Computed values

Compound, System, Theory, Remark, Result
layer of adsorbed CN on silicon-terminated Mo3Si (110), lateral cell area: 1.35 nm², RPBE//rev-vdW-DF2, not checked against measurements; the surface itself rearranges; at best metastable in rev-vdW-DF2, "mean energy of formation per adspecies at a surface density of 11.8 nm⁻², relative to CH4(g), NH3(g) and H2(g) 3.44 eV; mean energy of formation per adspecies at a surface density of 12.6 nm⁻², relative to CH4(g), NH3(g) and H2(g) 3.49 eV; mean energy of formation per adspecies at a surface density of 14.8 nm⁻², relative to CH4(g), NH3(g) and H2(g) 3.77 eV"
layer of adsorbed SiH3 on silicon-terminated NbSi2 (10-12), lateral cell area: 1.53 nm², r²SCAN+rVV10//rev-vdW-DF2, not checked against measurements, "integral formation energy per adsorbate at 0.7 nm⁻², SiH4(g)/H2(g) references -1.04 eV; integral formation energy per adsorbate at 2.6 nm⁻², SiH4(g)/H2(g) references -1.03 eV; integral formation energy per adsorbate at 3.9 nm⁻², SiH4(g)/H2(g) references -0.95 eV; integral formation energy per adsorbate at 5.2 nm⁻², SiH4(g)/H2(g) references -0.89 eV; integral formation energy per adsorbate at 6.5 nm⁻², SiH4(g)/H2(g) references -0.72 eV; integral formation energy per adsorbate at 7.8 nm⁻², SiH4(g)/H2(g) references -0.59 eV"